compound	system	functional	no. of unpaired electrons for defect charge +1
beta-Ca₃Al₂N₄	aluminum vacancy	r2SCAN with HSE06 band edges	2